{"compound": "InAsSe", "space_group": "P21/m, monoclinic", "system": "neutral In vacancy", "method": "r2SCAN+rVV10", "change of the net moment by a vacancy [μB]": 0.71}
{"compound": "ZnAl2O4 spinel", "space_group": "Fd-3m", "system": "neutral Al vacancy", "method": "r2SCAN meta-GGA", "change of the net moment by a vacancy [μB]": 3}
{"compound": "Cu4MnSe4", "space_group": "I-42m, tetragonal", "system": "neutral Se vacancy", "method": "r2SCAN+rVV10", "change of the net moment by a vacancy [μB]": 1.39}
{"compound": "Y2In", "space_group": "P63/mmc", "system": "neutral In vacancy", "method": "DFT (PBEsol)", "change of the net moment by a vacancy [μB]": 0.00}
{"compound": "SmTiGe", "space_group": "P4/nmm, tetragonal", "system": "neutral Ti vacancy", "method": "r2SCAN meta-GGA", "remark": "4f moments left out", "change of the net moment by a vacancy [μB]": 1.6}
{"compound": "MgIrSn", "space_group": "Pnma, orthorhombic", "system": "neutral Mg vacancy", "method": "r2SCAN meta-GGA", "change of the net moment by a vacancy [μB]": 0.00}
{"compound": "Hf2Rh", "space_group": "I4/mmm", "system": "neutral Hf vacancy", "method": "r2SCAN meta-GGA", "change of the net moment by a vacancy [μB]": 3.43}
{"compound": "silver orthosilicate", "space_group": "P42/n, tetragonal", "system": "neutral O vacancy", "method": "HSE06 hybrid DFT", "change of the net moment by a vacancy [μB]": 0.00}
{"compound": "spinel Y2ZnS4", "system": "neutral Zn vacancy", "method": "r2SCAN meta-GGA", "change of the net moment by a vacancy [μB]": 0.00}
{"compound": "CaZrV2O8", "space_group": "I-4m2, tetragonal", "system": "neutral O vacancy", "method": "r2SCAN meta-GGA", "change of the net moment by a vacancy [μB]": 0.25}
{"compound": "cubic cadmium telluride", "system": "neutral Cd vacancy", "method": "r2SCAN+rVV10", "change of the net moment by a vacancy [μB]": 0.00}
{"compound": "GaAlN2", "space_group": "Pna21, orthorhombic", "system": "neutral Al vacancy", "method": "r2SCAN+rVV10", "change of the net moment by a vacancy [μB]": 3}
{"compound": "Cd2Si2As3P", "space_group": "C2, monoclinic", "system": "neutral Cd vacancy", "method": "r2SCAN+rVV10", "change of the net moment by a vacancy [μB]": 0.00}
{"compound": "K2Y4Cu4Se9", "space_group": "C2/m, monoclinic", "system": "neutral Se vacancy", "method": "r2SCAN meta-GGA", "change of the net moment by a vacancy [μB]": 0.00}
{"compound": "Mg3(BO3)2", "space_group": "Pnnm", "system": "neutral B vacancy", "method": "r2SCAN meta-GGA", "change of the net moment by a vacancy [μB]": 1}
{"compound": "NaLaFeH6", "space_group": "F-43m, cubic", "system": "neutral La vacancy", "method": "r2SCAN meta-GGA", "change of the net moment by a vacancy [μB]": 3}
{"compound": "LiPt", "space_group": "P-6m2, hexagonal", "system": "neutral Li vacancy", "method": "r2SCAN meta-GGA", "change of the net moment by a vacancy [μB]": 0.00}
{"compound": "Hf4InN2", "space_group": "Cmcm, orthorhombic", "system": "neutral N vacancy", "method": "r2SCAN meta-GGA", "change of the net moment by a vacancy [μB]": 0.00}
{"compound": "Pb3GeO5", "space_group": "P21, monoclinic", "system": "neutral O vacancy", "method": "r2SCAN meta-GGA", "change of the net moment by a vacancy [μB]": 0.00}
{"compound": "GaAl2N3", "space_group": "Cmc21, orthorhombic", "system": "neutral N vacancy", "method": "r2SCAN meta-GGA", "change of the net moment by a vacancy [μB]": 1}
{"compound": "Ca2BiScO6", "space_group": "P21/c, monoclinic", "system": "neutral Bi vacancy", "method": "r2SCAN meta-GGA", "change of the net moment by a vacancy [μB]": 1}
{"compound": "gold(I) iodide", "space_group": "P42/ncm, tetragonal", "system": "neutral I vacancy", "method": "r2SCAN+rVV10", "change of the net moment by a vacancy [μB]": 0.00}
{"compound": "Cu2SiTeSe2", "space_group": "Imm2", "system": "neutral Cu vacancy", "method": "r2SCAN meta-GGA", "change of the net moment by a vacancy [μB]": 0.00}
{"compound": "Ag2ZnSnTeSe3", "space_group": "Cm", "system": "neutral Zn vacancy", "method": "r2SCAN+rVV10", "change of the net moment by a vacancy [μB]": 0.00}
{"compound": "CuInTe2", "space_group": "I-42d", "system": "neutral Te vacancy", "method": "r2SCAN+rVV10", "change of the net moment by a vacancy [μB]": 0.00}
{"compound": "Na4Ni5O10", "space_group": "P-1, triclinic", "system": "neutral Na vacancy", "method": "r2SCAN+U", "change of the net moment by a vacancy [μB]": 1}
{"compound": "Ba2SrSc2O6", "space_group": "I4/mmm", "system": "neutral O vacancy", "method": "r2SCAN meta-GGA", "change of the net moment by a vacancy [μB]": 0.00}
{"compound": "delta′-NbN", "space_group": "P63/mmc", "system": "neutral N vacancy", "method": "r2SCAN meta-GGA", "change of the net moment by a vacancy [μB]": 0.00}
{"compound": "RaZn(CO3)2", "space_group": "R-3, rhombohedral", "system": "neutral O vacancy", "method": "r2SCAN meta-GGA", "change of the net moment by a vacancy [μB]": 0.00}
{"compound": "InWO4", "space_group": "Cmmm, orthorhombic", "system": "neutral W vacancy", "method": "r2SCAN+U", "change of the net moment by a vacancy [μB]": -6}
{"compound": "ThIrGa", "space_group": "P-62m, hexagonal", "system": "neutral Ga vacancy", "method": "r2SCAN meta-GGA", "change of the net moment by a vacancy [μB]": 0.00}
{"compound": "NiTi2O5", "space_group": "Cmcm", "system": "neutral O vacancy", "method": "r2SCAN meta-GGA", "change of the net moment by a vacancy [μB]": 1.98}